DFT results

At the rev-vdW-DF2 level, intermetallic MoRh4 [C2/m] shows a D(E) averaged from about 0.4 eV below to about 0.4 eV above EF of 1.130 states/eV per atom.
At the AM05 level, famatinite-type Cu3SbSe4 shows a D(E) averaged from about 0.4 eV below to about 0.4 eV above EF of 0.373 states/eV per atom.